Mn on Si's site in 3C-SiC (space group F-43m) (3C polytype, charge -2, spin 5/2, about Td symmetry, nucleus: C with 4 Si at 1.88 to 1.90 Å, 3.61 Å from the atom with the most spin, mean of 12 alike) was studied in HSE, where its isotropic ¹³C hyperfine coupling a equals 0.10 MHz, its axial ¹³C hyperfine coupling b (A∥ = a + 2b) equals 0.38 MHz, its net spin on the atom (in its Voronoi cell) equals 0.004 electrons and its net p spin on the atom (in its PAW sphere) equals 0.001 electrons.

The Be_C-N_C complex in C (space group Fd-3m) (charge 0, spin 1/2, about Cs symmetry, nucleus: C with 4 C at 1.53 to 1.55 Å, 2.41 Å from the atom with the most spin) was studied in HSE, where its isotropic ¹³C hyperfine coupling a equals 18.3 MHz, its axial ¹³C hyperfine coupling b (A∥ = a + 2b) equals 4.88 MHz, its net spin on the atom (in its Voronoi cell) equals 0.034 electrons, its net s spin on the atom (in its PAW sphere) equals 0.003 electrons and its net p spin on the atom (in its PAW sphere) equals 0.025 electrons.